Relaxed structures from a DFT study of MoCl2 adsorbed on Si-terminated Mo3Si(110) precovered with 17.7 Si per nm²

They can include metastable forms and reference structures, such as a clean host or a free molecule. Learned potentials proposed many of the starting structures, and made any amorphous part.

A slab (Cl2Mo49Si48), relaxed in rev-vdW-DF2 with the first 32 atoms held:
99
Lattice="11.9807 0 0 -3.9936 11.2955 0 0 0 25" pbc="T T F"
Si 5.99 0 6
Si 9.984 1.412 6
Si 1.997 2.824 6
Si 5.99 4.236 6
Si -1.997 5.648 6
Si 1.997 7.06 6
Si 5.99 8.472 6
Si -1.997 9.884 6
Mo 0.499 0.706 6.865
Mo 3.494 0.706 6.865
Mo -0.499 3.53 6.865
Mo 8.486 3.53 6.865
Mo 4.493 6.354 6.865
Mo 7.488 6.354 6.865
Mo 0.499 9.178 6.865
Mo 3.494 9.178 6.865
Mo 7.987 0.706 7.729
Mo 5.99 2.118 7.729
Mo 3.994 3.53 7.729
Mo 1.997 4.942 7.729
Mo 0 6.354 7.729
Mo -1.997 7.766 7.729
Mo 7.987 9.178 7.729
Mo 5.99 10.589 7.729
Mo 1.498 2.118 8.594
Mo 10.483 2.118 8.594
Mo 6.489 4.942 8.594
Mo 9.485 4.942 8.594
Mo 2.496 7.766 8.594
Mo 5.491 7.766 8.594
Mo -1.498 10.589 8.594
Mo 1.498 10.589 8.594
Si 3.995 9.866 9.445
Si 0.016 0.018 9.474
Si 3.972 1.401 9.464
Si 8.008 2.843 9.459
Si -0.006 4.227 9.456
Si 4.006 5.655 9.452
Si 7.973 7.04 9.463
Si 0.007 8.494 9.455
Mo 9.475 0.654 10.309
Mo 6.534 0.756 10.274
Mo 5.46 3.468 10.286
Mo 2.535 3.569 10.298
Mo 1.464 6.298 10.293
Mo -1.463 6.42 10.292
Mo -2.56 9.133 10.277
Mo 6.524 9.219 10.304
Mo 2.004 9.191 11.149
Mo 0.009 2.146 11.191
Mo 10.02 3.574 11.184
Mo 8.01 4.952 11.199
Mo 5.989 6.35 11.187
Mo 3.976 7.74 11.178
Mo 0.02 10.632 11.182
Mo 1.992 0.714 11.258
Mo 7.612 2.16 12.15
Mo -0.429 7.907 12.098
Mo 4.436 10.44 12.13
Mo 4.472 2.045 12.192
Mo 0.46 4.905 12.187
Mo 3.537 5.025 12.158
Mo 8.391 7.713 12.189
Mo 7.514 10.658 12.255
Si -2.039 9.772 12.594
Si 6.106 0.115 12.677
Si 2.033 2.967 12.736
Si 5.901 4.115 12.667
Si -1.892 5.838 12.69
Si 1.882 7.017 12.663
Si 6.043 8.496 12.737
Si 9.934 1.281 12.754
Si 0.827 9.585 13.502
Si 0.592 1.097 13.621
Si -0.88 3.177 13.571
Si 8.723 3.83 13.644
Si 7.261 5.828 13.566
Si 4.854 6.523 13.625
Si 3.311 8.792 13.584
Si 3.231 0.455 13.685
Si 6.316 2.329 14.325
Si 8.037 0.526 14.351
Si 8.333 9.516 14.4
Si 5.91 10.362 14.405
Si 3.885 4.012 14.455
Si 2.059 5.523 14.531
Si -0.231 7.962 14.866
Si -1.709 6.141 15.019
Si 1.841 2.482 15.144
Si 8.055 7.316 15.146
Si -1.429 9.988 15.162
Si 1.839 11.168 15.203
Si 0.117 4.418 15.267
Si 5.599 8.055 15.356
Mo 4.244 1.836 15.535
Si 2.167 7.81 15.511
Si 5.885 4.191 15.836
Cl -1.075 11.139 17.003
Cl 5.001 2.863 17.657

A slab (Cl2Mo49Si48), relaxed in rev-vdW-DF2 with the first 32 atoms held:
99
Lattice="11.9807 0 0 -3.9936 11.2955 0 0 0 25" pbc="T T F"
Si 5.99 0 6
Si 9.984 1.412 6
Si 1.997 2.824 6
Si 5.99 4.236 6
Si -1.997 5.648 6
Si 1.997 7.06 6
Si 5.99 8.472 6
Si -1.997 9.884 6
Mo 0.499 0.706 6.865
Mo 3.494 0.706 6.865
Mo -0.499 3.53 6.865
Mo 8.486 3.53 6.865
Mo 4.493 6.354 6.865
Mo 7.488 6.354 6.865
Mo 0.499 9.178 6.865
Mo 3.494 9.178 6.865
Mo 7.987 0.706 7.729
Mo 5.99 2.118 7.729
Mo 3.994 3.53 7.729
Mo 1.997 4.942 7.729
Mo 0 6.354 7.729
Mo -1.997 7.766 7.729
Mo 7.987 9.178 7.729
Mo 5.99 10.589 7.729
Mo 1.498 2.118 8.594
Mo 10.483 2.118 8.594
Mo 6.489 4.942 8.594
Mo 9.485 4.942 8.594
Mo 2.496 7.766 8.594
Mo 5.491 7.766 8.594
Mo -1.498 10.589 8.594
Mo 1.498 10.589 8.594
Si -0.012 4.23 9.45
Si 3.983 9.864 9.445
Si 0.007 0.02 9.462
Si 3.979 1.393 9.467
Si 8.001 2.838 9.463
Si 4.003 5.658 9.463
Si 7.981 7.052 9.467
Si 0.006 8.491 9.454
Mo 6.52 0.747 10.293
Mo 9.448 0.657 10.293
Mo 5.46 3.483 10.282
Mo 2.528 3.582 10.302
Mo 1.46 6.297 10.292
Mo -1.47 6.409 10.289
Mo -2.536 9.162 10.317
Mo 6.527 9.226 10.295
Mo 0.013 2.137 11.142
Mo 1.983 0.704 11.19
Mo 10.006 3.53 11.198
Mo 8.003 4.929 11.182
Mo 6.006 6.338 11.197
Mo 3.991 7.744 11.184
Mo 1.992 9.168 11.162
Mo -0.022 10.586 11.214
Mo -0.481 7.855 12.1
Mo 4.424 10.452 12.123
Mo 7.508 10.68 12.15
Mo 4.418 2.077 12.161
Mo 7.572 2.166 12.166
Mo 0.465 4.869 12.183
Mo 3.552 5.04 12.168
Mo 8.446 7.681 12.158
Si 6.066 0.136 12.733
Si 9.942 1.293 12.711
Si 2.015 2.942 12.743
Si 5.912 4.131 12.722
Si -1.883 5.735 12.674
Si 1.844 7.029 12.687
Si 6.133 8.493 12.688
Si -2.104 9.75 12.811
Si 0.812 9.545 13.466
Si 3.297 0.449 13.582
Si 0.874 0.998 13.57
Si 7.32 5.891 13.614
Si 4.819 6.617 13.63
Si 3.271 8.834 13.585
Si -0.908 3.174 13.663
Si 8.684 3.822 13.663
Si 8.184 0.696 14.326
Si 5.804 10.185 14.32
Si 6.019 2.15 14.359
Si 3.875 3.542 14.412
Si 2.146 5.332 14.352
Si 8.116 7.96 14.745
Si -1.837 6.654 14.824
Mo 10.943 0.916 15.059
Si -0.089 8.177 15.082
Si 0.059 4.674 15.18
Si 1.689 2.634 15.303
Si 6.029 4.407 15.321
Si -3.443 10.265 15.314
Si 2.069 11.177 15.297
Si 2.288 7.56 15.415
Si 5.744 7.995 15.429
Si -1.01 10.413 15.527
Cl 9.881 2.375 16.627
Cl 7.618 10.821 17.264

A slab (Cl2Mo49Si48), relaxed in rev-vdW-DF2 with the first 32 atoms held:
99
Lattice="11.9807 0 0 -3.9936 11.2955 0 0 0 25" pbc="T T F"
Si 5.99 0 6
Si 9.984 1.412 6
Si 1.997 2.824 6
Si 5.99 4.236 6
Si -1.997 5.648 6
Si 1.997 7.06 6
Si 5.99 8.472 6
Si -1.997 9.884 6
Mo 0.499 0.706 6.865
Mo 3.494 0.706 6.865
Mo -0.499 3.53 6.865
Mo 8.486 3.53 6.865
Mo 4.493 6.354 6.865
Mo 7.488 6.354 6.865
Mo 0.499 9.178 6.865
Mo 3.494 9.178 6.865
Mo 7.987 0.706 7.729
Mo 5.99 2.118 7.729
Mo 3.994 3.53 7.729
Mo 1.997 4.942 7.729
Mo 0 6.354 7.729
Mo -1.997 7.766 7.729
Mo 7.987 9.178 7.729
Mo 5.99 10.589 7.729
Mo 1.498 2.118 8.594
Mo 10.483 2.118 8.594
Mo 6.489 4.942 8.594
Mo 9.485 4.942 8.594
Mo 2.496 7.766 8.594
Mo 5.491 7.766 8.594
Mo -1.498 10.589 8.594
Mo 1.498 10.589 8.594
Si 0.009 0.014 9.45
Si 8.005 2.859 9.448
Si 3.976 1.406 9.462
Si -0.014 4.222 9.453
Si 4.013 5.677 9.471
Si 7.973 7.045 9.471
Si 0.018 8.495 9.463
Si 3.994 9.86 9.455
Mo 9.442 0.638 10.287
Mo 6.526 0.765 10.256
Mo 5.449 3.493 10.291
Mo 2.53 3.581 10.291
Mo 1.466 6.296 10.273
Mo -1.453 6.42 10.29
Mo -2.534 9.127 10.299
Mo 6.519 9.217 10.307
Mo 1.993 0.687 11.199
Mo 0.008 2.124 11.177
Mo 9.995 3.563 11.188
Mo 8.004 4.982 11.216
Mo 6 6.362 11.238
Mo 4.009 7.791 11.239
Mo 2.039 9.221 11.17
Mo 0.023 10.617 11.177
Mo 7.539 2.211 12.086
Mo -0.382 7.883 12.113
Mo 7.563 10.664 12.146
Mo 4.396 2.053 12.199
Mo 0.47 4.85 12.163
Mo 3.529 5.039 12.163
Mo 8.463 7.729 12.198
Mo 4.444 10.501 12.218
Si 9.93 1.299 12.639
Si 1.916 7.016 12.59
Si 6.091 0.159 12.665
Si 2.018 2.915 12.731
Si 5.894 4.113 12.727
Si -1.858 5.803 12.68
Si -1.98 9.765 12.684
Si 6.111 8.533 12.758
Si 0.791 9.649 13.512
Si 3.199 0.427 13.632
Si 0.589 1.125 13.618
Si -0.923 3.144 13.562
Si 8.677 3.82 13.637
Si 7.248 5.888 13.596
Si 4.758 6.596 13.64
Si 3.286 8.896 13.916
Si 8.146 1.016 14.267
Si 2.078 5.299 14.295
Si 6.312 10.641 14.318
Si 5.899 2.076 14.352
Si 3.866 3.612 14.408
Si 8.434 9.448 14.456
Si -0.378 8.108 14.876
Si -1.706 6.183 14.992
Si 0.097 4.429 15.173
Si 5.631 8.212 15.203
Si 1.975 11.071 15.235
Si 1.797 2.481 15.306
Si 6.034 4.324 15.339
Si 8.047 7.284 15.282
Si 1.874 7.466 15.285
Si -1.447 10.277 15.492
Mo 4.365 10.363 15.651
Cl 2.58 7.418 17.259
Cl 4.646 10.652 17.906

A slab (Cl2Mo49Si48), relaxed in rev-vdW-DF2 with the first 32 atoms held:
99
Lattice="11.9807 0 0 -3.9936 11.2955 0 0 0 25" pbc="T T F"
Si 5.99 0 6
Si 9.984 1.412 6
Si 1.997 2.824 6
Si 5.99 4.236 6
Si -1.997 5.648 6
Si 1.997 7.06 6
Si 5.99 8.472 6
Si -1.997 9.884 6
Mo 0.499 0.706 6.865
Mo 3.494 0.706 6.865
Mo -0.499 3.53 6.865
Mo 8.486 3.53 6.865
Mo 4.493 6.354 6.865
Mo 7.488 6.354 6.865
Mo 0.499 9.178 6.865
Mo 3.494 9.178 6.865
Mo 7.987 0.706 7.729
Mo 5.99 2.118 7.729
Mo 3.994 3.53 7.729
Mo 1.997 4.942 7.729
Mo 0 6.354 7.729
Mo -1.997 7.766 7.729
Mo 7.987 9.178 7.729
Mo 5.99 10.589 7.729
Mo 1.498 2.118 8.594
Mo 10.483 2.118 8.594
Mo 6.489 4.942 8.594
Mo 9.485 4.942 8.594
Mo 2.496 7.766 8.594
Mo 5.491 7.766 8.594
Mo -1.498 10.589 8.594
Mo 1.498 10.589 8.594
Si 0.007 0.01 9.464
Si 3.973 1.401 9.459
Si 8.008 2.849 9.459
Si -0.005 4.23 9.459
Si 4.007 5.657 9.452
Si 7.981 7.034 9.456
Si 0.011 8.487 9.464
Si 3.978 9.864 9.46
Mo 9.451 0.659 10.295
Mo 6.531 0.763 10.277
Mo 5.462 3.467 10.288
Mo 2.54 3.576 10.301
Mo 1.474 6.308 10.298
Mo -1.456 6.405 10.306
Mo -2.534 9.139 10.291
Mo 6.509 9.21 10.292
Mo -0.002 10.606 11.149
Mo 1.983 0.687 11.212
Mo 0.019 2.136 11.168
Mo 10.013 3.539 11.195
Mo 8.003 4.917 11.197
Mo 6.005 6.328 11.191
Mo 4.005 7.741 11.192
Mo 1.996 9.172 11.197
Mo 8.406 7.66 12.085
Mo 4.411 2.036 12.189
Mo 7.587 2.137 12.209
Mo 0.477 4.896 12.18
Mo 3.555 5.05 12.164
Mo -0.509 7.862 12.177
Mo 4.464 10.442 12.154
Mo 7.537 10.672 12.17
Si 6.09 0.108 12.667
Si 9.97 1.292 12.704
Si 2.036 2.92 12.721
Si 5.938 4.091 12.709
Si -1.901 5.742 12.7
Si 1.876 7.07 12.69
Si 6.092 8.513 12.733
Si -2.103 9.768 12.69
Si 0.607 9.686 13.455
Si -0.868 3.213 13.622
Si 7.287 5.882 13.606
Si 4.834 6.598 13.619
Si 3.159 0.528 13.746
Si 0.532 1.153 13.686
Si 8.695 3.8 13.711
Si 3.142 9.002 13.659
Si 2.169 5.394 14.323
Si 8.223 0.726 14.39
Si 5.933 2.042 14.363
Si 3.969 3.632 14.357
Si 5.887 10.334 14.382
Si 8.337 10.148 14.605
Si 8.156 7.764 14.797
Si -1.7 6.656 14.855
Si 0.097 8.112 15.149
Si 1.843 2.767 15.188
Si 0.131 4.621 15.216
Si 2.066 11.008 15.167
Si 6.119 4.309 15.337
Si 2.443 7.513 15.448
Si 5.763 8.04 15.38
Si -0.188 10.406 15.846
Mo 1.702 0.42 15.868
Cl 0.105 1.072 17.461
Cl -0.868 10.888 17.94

A slab (Cl2Mo49Si48), relaxed in rev-vdW-DF2 with the first 32 atoms held:
99
Lattice="11.9807 0 0 -3.9936 11.2955 0 0 0 25" pbc="T T F"
Si 5.99 0 6
Si 9.984 1.412 6
Si 1.997 2.824 6
Si 5.99 4.236 6
Si -1.997 5.648 6
Si 1.997 7.06 6
Si 5.99 8.472 6
Si -1.997 9.884 6
Mo 0.499 0.706 6.865
Mo 3.494 0.706 6.865
Mo -0.499 3.53 6.865
Mo 8.486 3.53 6.865
Mo 4.493 6.354 6.865
Mo 7.488 6.354 6.865
Mo 0.499 9.178 6.865
Mo 3.494 9.178 6.865
Mo 7.987 0.706 7.729
Mo 5.99 2.118 7.729
Mo 3.994 3.53 7.729
Mo 1.997 4.942 7.729
Mo 0 6.354 7.729
Mo -1.997 7.766 7.729
Mo 7.987 9.178 7.729
Mo 5.99 10.589 7.729
Mo 1.498 2.118 8.594
Mo 10.483 2.118 8.594
Mo 6.489 4.942 8.594
Mo 9.485 4.942 8.594
Mo 2.496 7.766 8.594
Mo 5.491 7.766 8.594
Mo -1.498 10.589 8.594
Mo 1.498 10.589 8.594
Si 8.002 2.833 9.446
Si 7.983 7.052 9.435
Si 0.004 0.013 9.475
Si 3.974 1.401 9.469
Si 0 4.234 9.454
Si 4.003 5.654 9.454
Si 0.005 8.486 9.461
Si 3.987 9.863 9.452
Mo 9.463 0.658 10.298
Mo 6.524 0.753 10.283
Mo 5.457 3.465 10.297
Mo 2.537 3.579 10.307
Mo 1.468 6.306 10.303
Mo -1.456 6.412 10.295
Mo -2.531 9.163 10.308
Mo 6.52 9.221 10.314
Mo 7.994 4.92 11.13
Mo 1.981 0.708 11.217
Mo 0.008 2.14 11.163
Mo 10.01 3.541 11.169
Mo 5.996 6.344 11.157
Mo 3.989 7.739 11.192
Mo 1.985 9.163 11.172
Mo -0.011 10.602 11.177
Mo 8.389 7.642 12.053
Mo 4.444 10.442 12.109
Mo 4.467 2.091 12.212
Mo 7.606 2.156 12.172
Mo 0.482 4.875 12.193
Mo 3.555 5.053 12.168
Mo -0.501 7.835 12.162
Mo 7.511 10.69 12.233
Si 6.095 0.109 12.681
Si 9.932 1.3 12.738
Si 2.051 2.941 12.728
Si 5.951 4.154 12.682
Si -1.915 5.725 12.668
Si 1.856 7.033 12.716
Si 6.112 8.516 12.758
Si -2.119 9.702 12.777
Si 0.74 9.596 13.436
Si 3.203 0.412 13.494
Si 0.511 1.223 13.627
Si -0.927 3.246 13.621
Si 7.312 5.896 13.607
Si 4.848 6.601 13.636
Si 3.298 8.838 13.574
Si 8.671 3.843 13.669
Si 8.048 0.519 14.336
Si 6.221 2.276 14.403
Si 3.993 3.791 14.44
Si 2.158 5.347 14.429
Si 5.96 10.363 14.428
Si 8.238 7.846 14.697
Si -1.618 6.673 14.812
Si -3.44 10.259 14.772
Si 1.81 2.583 15.209
Si 0.058 4.661 15.206
Si -0.046 8.344 15.233
Si 1.89 11.046 15.187
Si 2.346 7.617 15.425
Si 5.854 8.018 15.376
Mo 4.069 1.462 15.599
Si 6.009 4.329 15.723
Si -1.163 10.548 15.678
Cl 5.034 2.89 17.439
Cl 3.147 0.108 17.728
